{"compound": "GeHfO8TiZr", "space_group": "Pm, No. 6", "method": "PBEsol", "density ρ [g/cm3]": 6.366, "mean NN distance [Å]": 1.969, "a-axis lattice constant [Å]": 4.667, "cell length b [Å]": 3.090, "lattice parameter c [Å]": 9.375, "β (conventional cell) [°]": 90.55}
{"compound": "Fe3HfMn3Si6", "space_group": "P2, No. 3", "method": "PBEsol", "remark": "not the ground state", "density ρ [g/cm3]": 7.146, "mean NN distance [Å]": 2.403, "a-axis lattice constant [Å]": 4.832, "cell length b [Å]": 7.733, "lattice parameter c [Å]": 4.853, "β (conventional cell) [°]": 119.5}
{"compound": "ordered Mg0.5Zn0.5Ge0.5Si0.5N2", "space_group": "P1, No. 1", "method": "PBE", "density ρ [g/cm3]": 4.534, "mean NN distance [Å]": 1.864, "a-axis lattice constant [Å]": 5.147, "cell length b [Å]": 5.401, "lattice parameter c [Å]": 6.493, "avg. distance from Mg to its 4 NNs [Å]": 2.094}
{"compound": "ordered NbAs0.625P0.375", "space_group": "P1, No. 1", "method": "PBE", "density ρ [g/cm3]": 7.369, "mean NN distance [Å]": 2.578, "a-axis lattice constant [Å]": 6.296, "cell length b [Å]": 6.841, "lattice parameter c [Å]": 6.861, "avg. distance from P to its 6 NNs [Å]": 2.580}
{"compound": "LaLuO8Ta2", "space_group": "P2, No. 3", "method": "PBEsol", "density ρ [g/cm3]": 8.753, "mean NN distance [Å]": 1.989, "a-axis lattice constant [Å]": 5.172, "cell length b [Å]": 5.548, "lattice parameter c [Å]": 5.351, "β (conventional cell) [°]": 96.73}
{"compound": "ordered Hf0.5Zr0.5VS4", "space_group": "C2/m, No. 12", "method": "PBE+D3(BJ)", "density ρ [g/cm3]": 4.624, "mean NN distance [Å]": 2.412, "a-axis lattice constant [Å]": 11.14, "cell length b [Å]": 6.826, "lattice parameter c [Å]": 8.122, "β (conventional cell) [°]": 133.1}
{"compound": "ordered Mg0.5Zn0.5O", "space_group": "P4/mmm, No. 123", "method": "PBE", "density ρ [g/cm3]": 5.096, "mean NN distance [Å]": 2.145, "avg. distance from Mg to its 6 NNs [Å]": 2.148, "avg. distance from Zn to its 6 NNs [Å]": 2.148}
{"compound": "L10 PdPt", "space_group": "P4/mmm", "method": "PBE", "density ρ [g/cm3]": 16.26, "mean NN distance [Å]": 2.791, "avg. distance from Pd to its 12 NNs [Å]": 2.792, "avg. distance from Pt to its 12 NNs [Å]": 2.792}